Simulation summary

Q: What does PBEsol give for InBN2 in Cm?
A: The hole eff. mass (directional harmonic avg.) is 0.366 m0.

Task: estimate the PBEsol result for TiSiO4 (titanium orthosilicate) in P2, monoclinic (+3% equibiaxial strain in (100), other strain components zero).
Answer: calculated min. direct gap 3.833 eV

Q: What does PET-OMat-S (machine-learned potential) give for In2AlP3 in P-3m1, trigonal?
A: The average volume per atom is 19.5 A^3/atom.

Q: What does PBE+D3(BJ) give for Hf3V2Se10 in P-3m1 (-1.5% biaxial strain in the (0001) plane)?
A: The average volume per atom is 21.6 A^3/atom.